Crystal	Symmetry	Case	Functional	Iron–carbon separation (2nd–3rd closest C atoms neighbouring Fe or its initial position) [Å]	k<sub>stretch</sub>(Fe–C) for the 2nd–3rd nearest C neighbouring Fe or its starting site [eV/Å²]	Fe–Si distance (4th nearest Si among the neighbors of Fe and of its original site) [Å]	Radial force constant for the 4th shortest Fe–Si contact (counting Si atoms neighbouring Fe or its unrelaxed site) [eV/Å²]
4H-SiC	P63mc	Fe on C's site, 4H polytype, quasi-cubic (k) C site, charge +2, 2 unpaired electrons, Fe relaxed off the site	DFT (r2SCAN)	2.33	1.5	2.77	-0.7